Task: estimate the r2SCAN result for Ba2CuIrO6 (barium copper iridium oxide) (I4/mmm, No. 139).
Answer: maximum on-site magnetic moment 1.11 μB, μ0M 0.00 T, absolute value of the spin polarization at EF 0.0 % and energy by which FM order is favored over the best competing order -9 meV per magnetic atom

Q: What does r2SCAN give for Li3Sr2CaAs3 (lithium strontium calcium arsenide) (P-6m2, No. 187)?
A: The modulus of elasticity in shear is 29.4 GPa and the Young's modulus is 72 GPa.

Task: estimate the HSE06 result for RbCoO2 (Cmce).
Answer: theoretical bandgap energy 1.28 eV

Q: What does r2SCAN give for the Ca-La-Au compound Ca4La3Au3 (P6_3mc, No. 186)?
A: The average volume per atom is 31.5 A^3/atom.

Q: What does PBE give for NiAs-type ScTe?
A: The average volume per atom is 25.8 A^3/atom.

Task: estimate the r2SCAN result for Na3RuO3 (sodium ruthenium oxide) (Cmcm, No. 63).
Answer: density 3.59 g/cm3, energy relative to competing phases 90 meV per atom and atomisation energy per atom 3.93 eV per atom

Task: estimate the r2SCAN result for LaGdBe2O5 (lanthanum gadolinium beryllium oxide) (P-1, No. 2).
Answer: average volume per atom 11.0 A^3/atom

Q: What does HSE06 give for LiAgY2Te4 (lithium silver yttrium telluride) (P3m1, No. 156)?
A: The total magnetic moment per atom is 0.00 Bohr magnetons per atom.